Calculated properties

| Formula | Symmetry | Case | Method | Calculated lowest direct band-gap energy E_dir [eV] | lab value |
|---|---|---|---|---|---|
| BaS | P63/mmc | +2.4% uniaxial strain along [1-100] | HSE06@PBE | 3.338 | unstrained BaS (NaCl structure, Fm-3m): smallest direct gap = 3.94 eV (2 K, at X) |
| willemite-II silicon nitride | No. 220 | uniaxially strained by -1.5% along [111] | HSE06@PBE | 5.596 | unstrained Si3N4 (c (cubic), Fd-3m): band gap = 4.8 eV |